a-InGaZnO4 (cooling rate 270 K/ps), O atom (bonded to 1 In, 2 Ga and 1 Zn; 2.88 Å from the defect) at interstitial H (charge -1; as H on metal; nearest metals Zn at 1.6 Å, In at 2.1 Å, Ga at 2.3 Å, Ga at 2.9 Å and Ga at 3.0 Å) by r²SCAN (remark: such values missed their lab check; a learned potential made the glass; usually not the lowest form at this charge) -> quadrupole coupling C_Q of ¹⁷O -3.14 MHz, field-gradient asymmetry η 0.42